Simulation summary

We ran transition-state theory on HSE06-D3(BJ)//r2SCAN+rVV10 on the reaction MoOF4 → MoOF3* + F* (opening one of the surface's Si-O bonds) on a-SiO2 (4.1 OH/nm²) (in-plane cell area 1.45 nm², pressure of the gas 10 Pa) (remark: r2SCAN+rVV10 missed its lab check on sticking probabilities; one patch of a glass that a learned potential made; the slab has a lower form; with estimated vibrations) and found that its log10 of the rate constant of the reaction from the adsorbed state in s⁻¹ (250 °C) is 5.1.